Formula & Space group & Case & Method & Remark & Result \\
\hline
Ni2 P2 U1 & I4/mmm & - & DFT-r2SCAN & doubtful & average volume per atom 14.3 Å^3/atom \\
cubic GaCuNiRh & No. 216 & (110) surface plane, 6.1 Å thin film & DFT-r2SCAN & - & surface formation energy 1.89 J m⁻² \\